Calculated properties

When GaN [P63mc] (wurtzite structure, in shear on (0001) along [1-100], other stresses relaxed) is calculated with r2SCAN, the length of the most stretched Ga–N bond at 0% shear strain is 1.955 angstrom, the length of the most stretched Ga–N bond at 1.4% shear strain is 1.955 angstrom, the length of the most stretched Ga–N bond at 3.5% shear strain is 1.956 angstrom, the length of the most stretched Ga–N bond at 7% shear strain is 1.959 angstrom, the length of the most stretched Ga–N bond at 10.5% shear strain is 1.965 angstrom and the length of the most stretched Ga–N bond at 14% shear strain is 1.973 angstrom.

We ran rev-vdW-DF2//r2SCAN+rVV10 on the etch step (*Si)Si(OH)3 + H2O2(g) → *Si(OH) + Si(OH)4(g) (H2O2 breaking the last Si-Si back bond; once the site has reacted with 2 H2O) on Si(100) 2×1 with both atoms of every dimer bearing one H (surface unit cell of 1.18 nm²) (remark: not checked against measurements) and found that its binding energy of the reactant on the surface before reaction (negative if bound) is -0.47 eV, its reaction energy from the separated reactants to the separated products is -4.84 eV, its ΔE_rxn (separated reactants → adsorbed products, before desorption) is -5.46 eV and its desorption energy (E_des) of the gas-phase product is 0.62 eV.

We ran B3LYP-D4/C-PCM on the aqueous cleavage of the Si-C bond of Si(OH)3-CH2OH (a cluster model of a low-k film, as made or after a plasma) by HF (3 added explicit waters, c(etchant) = 1 mol/L, along the associative path) (remark: this method missed its lab check) and found that its Gibbs free energy increase at 25 °C between the two points that define the ωB97M-V barrier is 169.3 kJ/mol.

When the aqueous cleavage of the W-O bond of WO2(OH)-OWO2OH (a cluster model of WO3) by OH⁻ (1 further explicit water, etchant at 1 mol/L, hydrolysis) is calculated with ωB97M-V/SMD//B3LYP-D4 (remark: this method missed its lab check; the metal has fewer neighbors than in many solids, so may react far more easily than its film; the metal may hold too few waters; with so few waters the separated reactants lie too high, so the etchant seems too reactive; ωB97M-V's barriers on metals are below measured ones; forms with a further bridge, which can be much lower, were left out), the ΔE‡_elec(gas) contribution to ΔG‡ (25 °C) is -27.8 kJ/mol, the continuum solvation component of the Gibbs free energy barrier at 25 °C is 40.0 kJ/mol, the zero-point component ΔE_ZPE of the Gibbs activation energy at 25 °C is -7.5 kJ/mol, the thermal enthalpy contribution to ΔG‡ at 25 °C is -0.5 kJ/mol and the −TΔS contribution to ΔG‡ at 25 °C is 1.6 kJ/mol.

When gaseous FeI2(CO)4⁻ (doublet, anion of: tetracarbonyldiiodoiron) is calculated with ωB97X-D3(BJ), the widest C–Fe–I angle is 91 ° and the iodine–iron–iodine angle is 180 °.

When the reaction Hf* + 4 F* + 2 Si(CH3)3(OCH3)(g) → Hf vacancy + HfF2(OCH3)2(g) + 2 SiF(CH3)3(g) at a top Hf atom (originally bonded to 6 F) on HfF4(100) slab (surface unit cell of 1.52 nm²) is calculated with r2SCAN+rVV10 (remark: this method missed its lab check on which materials etch), the net reaction energy per atom removed is 3.36 eV.

We ran B2GP-PLYP-D3(BJ)//ωB97X-D3(BJ) on the gas-phase dissociative electron attachment e⁻ + AlH2(SMe) → AlH(SMe) + H⁻ (remark: not checked against measurements) and found that its reaction threshold energy from thermochemistry at 0 K is 2.97 eV.

We ran r2SCAN on an In atom (bonded to 5 O at 2.04 to 2.47 Å) in In-Ga-Zn oxide (amorphous, 2:2:1 metal atomic ratio) (non-defective cell, melt-quench realization 4) (remark: such values missed their lab check, which had only other elements; a learned potential made the glass) and found that its QCC C_Q for In-115 is -170 MHz and its electric-field-gradient (EFG) asymmetry η is 0.64.